With r2SCAN, with independent particles, we obtain for LaCu3Si2 (space group C2/m) a film extinction coefficient at 365 nm of 2.39 and a film RI at 365 nm of 2.33.
Calculations on Ta₅Mn₃ (space group No. 123) with r2SCAN, with independent particles yield a film extinction coefficient at 365 nm of 3.67 and a film RI at 365 nm of 2.83.
With r2SCAN with the gap of HSE06, with independent particles, we obtain for CuBS₂ (space group No. 122) a film extinction coefficient at 365 nm of 0.04 and a film RI at 365 nm of 3.24.
Calculations on ordered Hf₀.₈Zr₀.₂C (space group No. 87) with r2SCAN, with independent particles yield a film extinction coefficient at 365 nm of 1.76 and a film RI at 365 nm of 2.59.
With r2SCAN with the gap of HSE06, with independent particles, we obtain for Ca₂VO₃ (space group No. 164) a film extinction coefficient at 365 nm of 0.08 and a film RI at 365 nm of 2.48.
Calculations on CuFeO3 (space group R-3) with r2SCAN+U with the gap of HSE06, with independent particles yield a film extinction coefficient at 365 nm of 1.54 and a film RI at 365 nm of 2.32.
Calculations on Sc₃AsTe₃ (space group No. 11) with r2SCAN+rVV10, with independent particles yield a film extinction coefficient at 365 nm of 1.65 and a film RI at 365 nm of 2.88.
With r2SCAN, with independent particles, we obtain for Sc₉Al₃O₂ (space group No. 164) a film extinction coefficient at 365 nm of 2.02 and a film RI at 365 nm of 1.89.
With r2SCAN, with independent particles, we obtain for Sc2Fe3Co (space group R-3m) a film extinction coefficient at 365 nm of 2.95 and a film RI at 365 nm of 2.27.
Calculations on LaAu₃Si₂ (space group No. 191) with r2SCAN, with independent particles yield a film extinction coefficient at 365 nm of 2.44 and a film RI at 365 nm of 2.33.
Calculations on TaRuSi (space group No. 46) with r2SCAN, with independent particles yield a film extinction coefficient at 365 nm of 3.06 and a film RI at 365 nm of 3.16.
Calculations on MgSiO₃ perovskite with r2SCAN with the gap of HSE06, with independent particles yield a film extinction coefficient at 365 nm of 0.00 and a film RI at 365 nm of 1.77.
Calculations on Ba₃Cu₄As₄ (space group No. 12) with r2SCAN, with independent particles yield a film extinction coefficient at 365 nm of 2.02 and a film RI at 365 nm of 2.65.
With r2SCAN with the gap of HSE06, with independent particles, we obtain for ZnAl₂GeN₄ (space group No. 121) a film extinction coefficient at 365 nm of 0.00 and a film RI at 365 nm of 2.27.
With r2SCAN, with independent particles, we obtain for Y₂B₄C (space group No. 55) a film extinction coefficient at 365 nm of 1.71 and a film RI at 365 nm of 2.48.
Calculations on BaTb₂Se₄ (space group No. 62) with r2SCAN with the gap of HSE06, with independent particles yield a film extinction coefficient at 365 nm of 0.28 and a film RI at 365 nm of 3.31.
With r2SCAN with the gap of HSE06, with independent particles, we obtain for Ba2U2O7 (space group Imma) a film extinction coefficient at 365 nm of 0.00 and a film RI at 365 nm of 2.04.
With r2SCAN, with independent particles, we obtain for Ni₃Pt₂B₂ (space group No. 12) a film extinction coefficient at 365 nm of 2.29 and a film RI at 365 nm of 2.16.
With r2SCAN+rVV10, with independent particles, we obtain for Li₂Sr₂Zn (space group No. 15) a film extinction coefficient at 365 nm of 1.69 and a film RI at 365 nm of 0.54.
With r2SCAN, with independent particles, we obtain for MnCo2Al4 (space group R-3m) a film extinction coefficient at 365 nm of 2.06 and a film RI at 365 nm of 2.88.
Calculations on PbPr₃Te₂ (space group No. 71) with r2SCAN, with independent particles yield a film extinction coefficient at 365 nm of 1.65 and a film RI at 365 nm of 2.55.
With r2SCAN, with independent particles, we obtain for Tm₄NiTl (space group No. 216) a film extinction coefficient at 365 nm of 2.57 and a film RI at 365 nm of 1.90.
With r2SCAN, with independent particles, we obtain for BaAuSi (space group P-6m2) a film extinction coefficient at 365 nm of 1.29 and a film RI at 365 nm of 1.99.
Calculations on PbHo3Te2 (space group Immm) with r2SCAN+rVV10, with independent particles yield a film extinction coefficient at 365 nm of 1.70 and a film RI at 365 nm of 2.60.
Calculations on LaNi₂AsN (space group No. 63) with r2SCAN, with independent particles yield a film extinction coefficient at 365 nm of 1.73 and a film RI at 365 nm of 2.14.
With r2SCAN, with independent particles, we obtain for Ti₄CNS₂ (space group No. 164) a film extinction coefficient at 365 nm of 1.65 and a film RI at 365 nm of 2.47.
With r2SCAN+rVV10, with independent particles, we obtain for ScCuIn₂ (space group No. 63) a film extinction coefficient at 365 nm of 3.23 and a film RI at 365 nm of 2.76.
Calculations on Zr₅Co₄Ni (space group No. 123) with r2SCAN, with independent particles yield a film extinction coefficient at 365 nm of 2.55 and a film RI at 365 nm of 3.12.
With r2SCAN, with independent particles, we obtain for Mg2Pd3Sb (space group P-3m1) a film extinction coefficient at 365 nm of 2.21 and a film RI at 365 nm of 1.96.
With r2SCAN, with independent particles, we obtain for WFeB (space group No. 62) a film extinction coefficient at 365 nm of 2.82 and a film RI at 365 nm of 2.98.
Calculations on ZnCr₃(SO₄)₆ (space group No. 146) with r2SCAN+U, with independent particles yield a film extinction coefficient at 365 nm of 0.17 and a film RI at 365 nm of 1.99.
Calculations on ε-Ti₂N (space group No. 136) with r2SCAN, with independent particles yield a film extinction coefficient at 365 nm of 2.34 and a film RI at 365 nm of 2.26.